DFT results

At the DFT-PBEsol level, CdSn2Se3 (cadmium tin selenide) (I4/mmm, no. 139) shows a volume of 25.1 Å³/atom.